Computed values

| Crystal | Symmetry | System | Method | Result |
|---|---|---|---|---|
| CuPt-ordered In₀.₅Ga₀.₅Sb | R3m | -2.4% biaxial (0001) strain at constant perpendicular cell length | GGA-PBE | mean nearest-neighbor separation 2.697 Å; distance from antimony to the closest atom in its first coordination shell 2.661 Å; longest Sb–neighbour distance in the first coordination sphere 2.827 Å |
| TaSiC₂ | P3m1 | +3% biaxial (0001) strain at constant perpendicular cell length | GGA-PBEsol | mean nearest-neighbor separation 1.991 Å; distance from carbon to the closest atom in its first coordination shell 1.898 Å; longest C–neighbour distance in the first coordination sphere 2.147 Å |
| zinc-blende beryllium selenide | F-43m | strained +1.5% in shear between [110] and [001] | GGA-PBEsol | mean nearest-neighbor separation 2.215 Å; distance from beryllium to the closest atom in its first coordination shell 2.215 Å; longest Be–neighbour distance in the first coordination sphere 2.232 Å |
| SnCdO₂ | P4mm | keeping the SnMgO₂ lattice | PBE+D3(BJ) | mean nearest-neighbor separation 2.195 Å; average distance from the Cd site to its 4 nearest neighbors 2.244 Å |